{"compound": "Sn4As3", "space_group": "R-3m, No. 166", "method": "the bands' velocities (r2SCAN, with PBEsol's spin-orbit correction)", "unscreened plasma frequency ω_p from the r²SCAN functional [eV]": 4.90}
{"compound": "La2CdSi2", "space_group": "P4/mbm, No. 127", "method": "r2SCAN", "unscreened plasma frequency ω_p from the r²SCAN functional [eV]": 2.48, "electrical resistivity of a square nanowire 8 nm wide at 300 K (r2SCAN) [μΩ cm]": 84.4, "phonon-limited resistivity at 77 K from the Ziman formula (r2SCAN) [μΩ cm]": 12.72, "Drude relaxation time at 300 K (r2SCAN) [fs]": 10.9, "relative temperature coefficient of the electron-phonon resistivity, d(ln ρ)/dT, at 300 K [% per K]": 0.359, "ratio of the largest to the smallest principal resistivity calculated with r2SCAN": 1.07}